DFT results

At the PBEsol level, beta-trisilicon tetranitride(0001) surface (7.3-Å-thick slab) shows an E_vac − E_VBM of 5.8 eV. According to PBEsol, O₄RuW(100) surface (No. 113) (9.5-Å-thick slab) has an E_vac − E_VBM of 5.6 eV. According to revPBE, MoN₂Ti(101̄0) surface (No. 164) (9.8-Å-thick slab) has a D(E) averaged from about 0.2 eV below to about 0.2 eV above EF of 0.470 states/eV per atom. According to PBEsol, Mg_Zn in NiTa₆Zn (No. 200) (1-in-4 replacement) has an a-axis length of 5.091 angstrom, a ⟨dNN⟩ (dopant site, 12-fold coordination) of 2.890 angstrom and a per-atom volume change ΔV/V0 of 0.787 %. According to PBEsol, HfZrGe4Si2O16 (C2/m) has a computed band gap of 1.7 eV. According to PBE, Mo₂Si₆W(001) surface (No. 21) (6.6-Å-thick slab) has a work function of 4.5 eV. According to r²SCAN, neutral Hᵢ in ordered AlAs₀.₇₅P₀.₂₅ (No. 215) (32-atom host supercell) has a computed maximum bandgap in the neighbourhood of the Fermi energy of 1.310 eV and a computed HOMO-LUMO gap of 0.112 eV. According to PBEsol, N₂SrZn₂(110) surface (No. 10) (7.6-Å-thick slab) has a D(E) averaged from about 0.2 eV below to about 0.2 eV above EF of 0.159 states/eV per atom. According to PET-OMAD-S+D3(BJ) (machine-learned potential), an ultrathin sheet of BiSb₅Te₉ (No. 8) (2L) has a cleavage energy of 0.8 J/m2. At the PBEsol level, neutral v_Ti in C₂CrTi (No. 166) (vs. pure elements, 28 atoms/cell) shows a formation energy of 5.7 eV. At the PBE level, the (10-10) surface of hexagonal diamond Si (P63/mmc) (10.0 Å film, hydrogen-capped) shows an E_surf with the bulk solid and H₂ molecules as reference states of 0.142 J/m2. At the GFN1-xTB (tight binding) level, C₃Ge₃Si₅Sn (No. 6) shows a D(E) averaged from about 0.4 eV below to about 0.4 eV above EF of 0.086 states/eV per atom, a Hill shear modulus of 46.41 GPa, an aggregate Young's modulus Y (VRH) of 121.2 GPa and a Γ-point frequency of the computational cell's topmost phonon branch of 715.7 cm⁻¹. At the PW91 level, ordered Si₀.₅Sn₀.₅ (No. 51) shows a D(E) averaged from about 0.4 eV below to about 0.4 eV above EF of 0.119 states/eV per atom. At the PBE level, Al₂Ga₂N₃P(112̄0) surface (No. 156) (8.3-Å-thick slab) shows an E_vac − E_VBM of 4.7 eV. At the PBE level, AuPdSn₈ (No. 21) shows an average volume per atom of 26 Å³ per atom. At the r²SCAN level, Mn_Ti in CoNiSi₈Ti₂ (No. 65) (1-in-4 replacement) (remark: doubtful) shows a net spin magnetization integrated over the cell of 1.705 μB and a maximum spin magnetic moment on a single atom of 2.728 μB. According to PBEsol, In₃LiP₄Sr (No. 215) has an average volume per atom of 26 Å³ per atom. At the LDA level, the (010) surface of CoNiGe2 (Pmc21) (6.0 Å film) shows a specific surface energy of 2.4 J/m2. At the PET-OMat-S+D3(BJ) (machine-learned potential) level, GaCl3 (C2/m) shows a formation energy from the elements of -1.4 eV atom⁻¹. As measured, GaCl3 (phase not stated) has a formation enthalpy of -524.7 kJ/mol (298 K). At the PBEsol level, neutral v_Zn in ZnGeN₂ (zinc germanium dinitride) (No. 156) (36-atom host supercell) shows a mean outward relaxation of the nearest neighbours around the defect of 0.043 angstrom and a maximum host-atom displacement of 0.096 angstrom. At the PBEsol level, Cd_Ga (site 2 of 3) in ordered Ga₀.₇₅Al₀.₂₅N (No. 6) (1-in-12 replacement) shows a computed maximum bandgap in the neighbourhood of the Fermi energy of 2.073 eV and a computed HOMO-LUMO gap of 0.000 eV. Experimentally, Ga0.75Al0.25N (alloy) has an optical gap of 4.2 eV (film, nanostructure, 10 K, approximate absorption edge, waveguide layer in GaN quantum dot heterostructure, photoluminescence excitation). At the PBEsol level, neutral Oᵢ in ordered W₀.₁₂₅Mo₀.₈₇₅N (No. 8) (32-atom host supercell) shows a D(E) averaged from about 0.4 eV below to about 0.4 eV above EF of 0.343 states/eV per atom. According to PBE+D3(BJ), trigonal elemental selenium (No. 154) has an a-axis length of 4.063 angstrom and a unit-cell edge length c of 5.135 angstrom. Measurements on it find a = 4.364, c = 4.959 Å (grey, hexagonal (A8), 293 K). According to PBE, WC-type molybdenum monophosphide(112̄0) surface (6.5-Å-thick slab) has an avg. NN distance rNN of 2.414 angstrom, a film thickness t from the outermost nuclear positions of 5.122 angstrom and a shortest nearest-neighbor distance of 2.379 angstrom. According to PBE, the (001) facet of TiN (titanium(III) nitride) (10.4-Å-thick slab) has a D(E) averaged from about 0.2 eV below to about 0.2 eV above EF of 0.427 states/eV per atom. At the PBE level, γ-NOTa (remark: doubtful: it includes the strain energy of another functional's geometry) shows a formation energy from the elements of -2.0 eV atom⁻¹. At the PBEsol level, MnP-type platinum monosilicide(001) surface (6.0-Å-thick slab) shows a work function of 4.8 eV. In experiments on PtSi (Pnma), the work function is 4.97 eV. At the PBEsol level, Si substituting for Al (site 1 of 2) in In5Al2P7 (Cm) (1 in 6) (remark: doubtful) shows a net spin magnetization integrated over the cell of 0.375 μB and a maximum spin magnetic moment on a single atom of 0.050 μB. According to PBE, neutral v_Cd in Au₃Cd (No. 221) (32-atom host supercell) (remark: doubtful) has a D(E) averaged from about 0.4 eV below to about 0.4 eV above EF of 0.338 states/eV per atom. At the PBE level, a thin (100)-oriented layer of AlGe₂SnY₂ (~10 Å thick, indexed on the ordered crystal's axes) shows a computed band gap of 0.0 eV. At the PBEsol level, B₂FeNi(010) surface (No. 26) (11.7-Å-thick slab) (remark: doubtful) shows a specific surface energy of 3.2 J/m2. According to PBE, InP₂Y (No. 166) (remark: without LO-TO splitting) has a highest-frequency Γ mode without LO–TO splitting of 287 cm⁻¹.